Calculated properties

* HCHO* → HCO* + H* on Ru(0001) precovered with 2.9 tmm nm⁻², 1.02 nm² cell, tmm: trimethylenemethane: harmonic transition-state theory on optB88-vdW//rev-vdW-DF2 (remark: the same calculation in rev-vdW-DF2 missed its lab check on clean surfaces' barriers; any barrier to entering the layer is left out) log10 of the reaction probability per collision from the gas (300 °C, if the layer doesn't block it) 0.0
* Ir(CH2CHCH2)3* → Ir(CH2CHCH2)2* + CH2CHCH2* on CO-precovered Ir(111) (5.6 CO/nm²), slab cell with a surface area of 1.61 nm²: harmonic transition-state theory on rev-vdW-DF2 (remark: this method missed its lab check on clean surfaces' barriers; the barrier may be too high, as the path starts above the reactants' lowest state; any barrier to entering the layer is left out; no saddle was found on the path; may be too fast, as any rise to the separated fragments isn't counted) log10 of the reaction probability per collision from the gas (300 °C, if the layer doesn't block it) -0.1